Within HISS, O vacancy with added N near the amorphous Al2O3/amorphous InGa3Zn2O8 interface (1.2 Å from interface 1 on the amorphous Al2O3 side) (remark: one site in one model; shallow levels aren't counted; includes a wider rearrangement of the stack; a charge that is stable in HSE06 wasn't tried in r2SCAN) is found to have a stable defect charge at E_F − E_V = 0, with E_V that of a-InGa3Zn2O8 of 3 e and a q(E_F = E_CBM), a-InGa3Zn2O8 of -1 e.